DFT results

When O vacancy with 2 added H atoms near the monoclinic HfO<sub>2</sub>(001)/amorphous SiO<sub>2</sub> interface (6.2 Å from interface 1 on the amorphous SiO<sub>2</sub> side) is calculated with HSE06 (remark: one site in one model; its depth differs with its charge; not checked against measurements), the binding energy of 2 H relative to free atoms (positive = bound), in charge state +1 before and after is 4.27 eV.